Computed values

formula & symmetry & case & method & WF [eV] \\
\hline
RhAs & Pnma & (100) surface, 11.2 Å film & TM & 4.92 \\
(010) BaMg$_5$Pt$_2$ surface & Immm & 12.2 Å thick film & HSE06 hybrid DFT & 3.09 \\